{"formula": "Zn8AgSc3", "sg": "R3m", "xc": "r²SCAN", "worst-axis ρ_0λ [×10⁻¹⁶ Ω m²]": 26.5}
{"formula": "LaNiAsN", "sg": "P4/nmm", "xc": "r²SCAN", "worst-axis ρ_0λ [×10⁻¹⁶ Ω m²]": 41.7}
{"formula": "Al4MoW2Ge2", "sg": "C2", "xc": "r²SCAN", "worst-axis ρ_0λ [×10⁻¹⁶ Ω m²]": 47.4}
{"formula": "Sn2IrCa", "sg": "Cmcm", "xc": "r²SCAN", "worst-axis ρ_0λ [×10⁻¹⁶ Ω m²]": 30.1}
{"formula": "Nd5Ge3C", "sg": "P63/mcm", "xc": "r²SCAN", "worst-axis ρ_0λ [×10⁻¹⁶ Ω m²]": 89.5}
{"formula": "ZnNiZr4", "sg": "I422", "xc": "r²SCAN", "worst-axis ρ_0λ [×10⁻¹⁶ Ω m²]": 14.1}
{"formula": "Co14FeGe", "sg": "P4/mmm", "xc": "r²SCAN", "worst-axis ρ_0λ [×10⁻¹⁶ Ω m²]": 12.3, "charge-current spin polarization P_j [%]": 66}
{"formula": "Ga2Au5Ag5", "sg": "C2/m", "xc": "r²SCAN", "worst-axis ρ_0λ [×10⁻¹⁶ Ω m²]": 14.4}
{"formula": "Al3Ir2NiTi2Hf", "sg": "Amm2", "xc": "r²SCAN", "worst-axis ρ_0λ [×10⁻¹⁶ Ω m²]": 305}
{"formula": "Ba2BiSbTe5", "sg": "Cmc21", "xc": "r2SCAN+rVV10", "worst-axis ρ_0λ [×10⁻¹⁶ Ω m²]": 563}
{"formula": "Al2PtRhTi2", "sg": "P-6m2", "xc": "r²SCAN", "worst-axis ρ_0λ [×10⁻¹⁶ Ω m²]": 17.1, "charge-current spin polarization P_j [%]": -6}
{"formula": "SnGaRh2", "sg": "P4/mmm", "xc": "r²SCAN", "worst-axis ρ_0λ [×10⁻¹⁶ Ω m²]": 21.9}
{"formula": "BiPdMg3", "sg": "P21/m", "xc": "r²SCAN", "worst-axis ρ_0λ [×10⁻¹⁶ Ω m²]": 38.2}
{"formula": "Ga5PdSc6", "sg": "Cmmm", "xc": "r²SCAN", "worst-axis ρ_0λ [×10⁻¹⁶ Ω m²]": 34.3}
{"formula": "LaFeCoGe2", "sg": "I-4m2", "xc": "r²SCAN", "worst-axis ρ_0λ [×10⁻¹⁶ Ω m²]": 55.5}
{"formula": "InNb8", "sg": "I4/mmm", "xc": "r²SCAN", "worst-axis ρ_0λ [×10⁻¹⁶ Ω m²]": 15.5}
{"formula": "VNb2Ti", "sg": "P4/mmm", "xc": "r²SCAN", "worst-axis ρ_0λ [×10⁻¹⁶ Ω m²]": 7.34}
{"formula": "La2TiRh3Ge4", "sg": "P-4m2", "xc": "r²SCAN", "worst-axis ρ_0λ [×10⁻¹⁶ Ω m²]": 36.0}
{"formula": "Ru3ThSi2", "sg": "P6/mmm", "xc": "r²SCAN", "worst-axis ρ_0λ [×10⁻¹⁶ Ω m²]": 30.0}
{"formula": "Al2ZnAu4Ag", "sg": "R-3m", "xc": "r²SCAN", "worst-axis ρ_0λ [×10⁻¹⁶ Ω m²]": 10.5}
{"formula": "InSc3O", "sg": "Cmcm", "xc": "r²SCAN", "worst-axis ρ_0λ [×10⁻¹⁶ Ω m²]": 58.1}
{"formula": "TaTiB4", "sg": "P6/mmm", "xc": "r²SCAN", "worst-axis ρ_0λ [×10⁻¹⁶ Ω m²]": 8.64}
{"formula": "Rh3La2Si5", "sg": "Ibam", "xc": "r²SCAN", "worst-axis ρ_0λ [×10⁻¹⁶ Ω m²]": 35.9}
{"formula": "Pt3Mg2Sb", "sg": "R-3m", "xc": "r²SCAN", "worst-axis ρ_0λ [×10⁻¹⁶ Ω m²]": 25.9}